RPBE run on zirconium disilicide (space group Cmcm), substitutional Ni (Ni_Zr) in the off-centre configuration (remark: not checked against measurements) finished: formation energy relative to the most stable Ni site in the extreme Zr-rich limit, where a native defect has zero formation energy = 3.25 eV, formation energy relative to the most stable Ni site in the extreme Si-rich limit, where a native defect has zero formation energy = 0.00 eV, formation energy relative to the most stable Ni site, at the midpoint of the chemical potential range = 1.03 eV